The (11-20) surface of rhombohedral LaAlO3 (R-3c) (10.7 Å film) was studied in PBEsol, where its E_vac − E_CBM equals 2.6 eV.
Within HSE06, the (10-11) surface of Sc2O3 (P-3m1) (10.3 Å film) is found to have a theoretical VBM–CBM gap of 1.5 eV. Experiment gives bulk Sc2O3 (Ia-3) a band gap of 6.0 eV (approximate).
Within LDA, the (10-10) surface of ScInN2 (R-3m) (5.6 Å film) (remark: doubtful: it includes the strain energy of another functional's geometry) is found to have a surface energy per unit area of 2.8 J m-2.
the C54 titanium digermanide(010) surface (4.3 Å thick layer) was studied in PBEsol, where its surface energy per unit area equals 1.7 J m-2.